Simulation summary

Ca3Zr2O7 in Cmc21 by LDA (remark: not checked against measurements) → static dielectric constant ε_0 (at 0 K) 23.5
C in Fd-3m, interstitial iron, q = -2, defect density 1×10²⁰ cm⁻³, without phonon-carrier scattering by r2SCAN + T-matrix and Boltzmann transport (remark: this method missed its lab check on dopants that give free carriers) → κ_lat at 300 K with defect-induced IFC changes alone (defect mass set to zero) 591 W/m·K
[CrCl(OH)3(H2O)2]- in aqueous media, octahedral structure, 2S + 1 = 4 by B3LYP-D4/C-PCM with no outer waters → bond length d(Cr-Cl) 2.477 Å, min. bond length (Cr-OH) 1.916 Å, longest Cr–OH bond length 1.923 Å, shortest chromium–water bond length 2.158 Å, maximum Cr–O distance to coordinated water 2.164 Å
α-Al2O3, pair made of substitutional carbon on the aluminum site and substitutional carbon on the aluminum site, global-minimum configuration found for each charge state by HSEsol (remark: not checked against measurements) → algebraically smallest eigenvalue of P_ij, the elastic dipole tensor, in the +2 charge state with E_F at the valence-band edge (positive if the crystal expands) -13.3 eV, middle of the three eigenvalues of the elastic dipole P, charge state q = +2, Fermi level pinned at the VBM, P > 0 for expansion -6.2 eV, largest principal value of the elastic dipole tensor in charge state +2 with the Fermi level at the VBM (positive for lattice expansion) 28.0 eV
single Cu atom on free-standing ML 1H-WSe2 with one empty Se column, at the saddle point for penetration through the sheet by r2SCAN+rVV10 → out-of-plane distance from the centre plane of the sheet 0.00 Å, Bader charge of Cu -0.59 e, Hirshfeld magnetic moment of Cu 0.04 Bohr magnetons, N↑ − N↓ 1 Bohr magnetons, nearest-neighbour Cu–W distance 2.22 Å, ΔE_def(sheet) 3.73 eV
bare Cu(111), reaction AcOH → OAc* + H* (by O-H scission; AcOH = acetic acid), 0.88 nm² cell by r2SCAN+rVV10 → q_B(reacting H, TS) from Bader charge analysis 0.04 e
amorphous In-Ga oxide (In:Ga = 3:1), O atom (bonded to 3 In and 1 Ga; 3.95 Å from the defect) at interstitial H (charge -1; as H on metal; nearest metals In at 1.8 Å, In at 1.9 Å, Ga at 3.1 Å, In at 3.2 Å and In at 3.4 Å) by r²SCAN (remark: such values missed their lab check; a learned potential made the glass; usually not the lowest form at this charge; includes a lasting rearrangement of the glass) → C_Q(¹⁷O) 2.70 MHz, EFG tensor asymmetry 0.74
single Ca atom on freestanding 1H-phase MoS2 monolayer with both S atoms removed from each of two neighbouring columns, adsorption configuration, supercell of 77 atoms excluding the adatom by r2SCAN+rVV10 → absolute HOMO level on the vacuum scale, atom side -4.92 eV, LUMO energy relative to the vacuum level on the atom's side -4.25 eV
aqueous cleavage of the Si-O bond of SiF2-O in the ring SiF2O(SiH2O)4 (a cluster model of SiO2) by water (helped by H3PO4), with 3 extra explicit water molecules and 1 M etchant, via an associative route by r2SCAN-D4/SMD//B3LYP-D4 (remark: this method missed its lab check) → free energy of activation ΔG_act (25 °C, max. rise from reactants or any prior minimum) 51.5 kJ mol⁻¹, log10 of the per-bond transition state theory rate in s⁻¹ at 25 °C in 1 M etchant 3.8
diamond cubic Si in Fd-3m, Pb on Si's site, neutral, 1e20 defects/cm³ by r2SCAN + T-matrix and Boltzmann transport (remark: this method missed its lab check) → decrease in the lattice contribution to the thermal conductivity at 300 K 64 %, excess thermal resistivity at 300 K 11 m K/kW
bare NiAl (110) substrate, surface Ni atom (bonded to 6 Al and 4 Ni, and to O of the adsorbate; 0.2 Å below the adsorbate-free surface's top heavy atom; one of 2 alike) beside reacted O2 (split into 2 × O (on Al and Ni)), at a coverage of 1.08/nm² by PBEsol ΔSCF on r2SCAN+rVV10 geometries (remark: its lab check passed, but had no case like this; other products may be lower) → Ni 2p3/2 binding energy (referenced to the Fermi level, calibrated to one measured line) 852.49 eV, Ni 2p3/2 chemical shift referenced to the substrate's own Ni 2p3/2 line -0.38 eV
the gas-phase dissociation In(OMe)⁻ → In⁻ + OCH3 by ωB97M-V//ωB97X-D3(BJ) (remark: not checked against measurements; an atom's spin-orbit lowering may be too small; more diffuse functions might bind the anion more) → dissociation energy D_0 3.22 eV